{"formula": "amorphous Al2O3 with 7.2 OH per nm²", "case": "reaction butanal → C4H7O* + H* (as an enolate), 1.11 nm² cell", "xc": "r2SCAN+rVV10", "remark": "one patch of a glass that a learned potential made; the slab has a lower form", "transition-state Bader charge of the reacting Al atom [e]": 2.61, "transition-state Bader charge of the reacting C atom [e]": -0.18, "transition-state Bader charge of the reacting H atom [e]": 0.51}